Simulation summary

crystal, symmetry, case, theory, result
AlN, -, Bi-for-Al substitution, r2SCAN, "Q_Bader(Bi), q = +2 1.95 e; Q_Bader(Bi), q = +1 1.66 e; Q_Bader(Bi), q = 0 1.45 e; Q_Bader(Bi), q = -1 0.91 e; Q_Bader(Bi), q = -2 0.34 e"
ZnInGaO4, "R3m, #160", Bi-for-Ga substitution, r2SCAN, "Q_Bader(Bi), q = +2 2.53 e; Q_Bader(Bi), q = +1 2.19 e; Q_Bader(Bi), q = 0 1.95 e"